{"formula": "bare Cu(111) surface versus the β-Si3N4(0001) surface with 6.0 OH per nm² and 6.0 NH per nm²", "case": "initial uptake of dimethylbis(methylcyclopentadienyl)hafnium with no inhibitor, precursor partial pressure 10 Pa", "xc": "transition-state theory on rev-vdW-DF2//r²SCAN+rVV10 (no better than guessing on published processes)", "remark": "this method missed its lab check on sticking probabilities; first steps on ideal surfaces, not a film's selectivity; the limits are for a further step that takes 1 s or no time; the slab has a lower form; this approach missed its lab check on selectivity; uptake on Cu(111) may be too high", "log₁₀ of uptake rate on Cu(111) over hydroxylated Si3N4 (lower limit, 150 °C)": -6.3, "log₁₀ of uptake rate on Cu(111) over hydroxylated Si3N4 (lower limit, 250 °C)": -4.9, "log₁₀ of uptake rate on Cu(111) over hydroxylated Si3N4 (lower limit, 350 °C)": -3.9, "upper limit of log10(uptake rate on Cu(111) / uptake rate on hydroxylated Si3N4) at 150 °C": -3.2, "upper limit of log10(uptake rate on Cu(111) / uptake rate on hydroxylated Si3N4) at 250 °C": -2.7, "upper limit of log10(uptake rate on Cu(111) / uptake rate on hydroxylated Si3N4) at 350 °C": -2.4}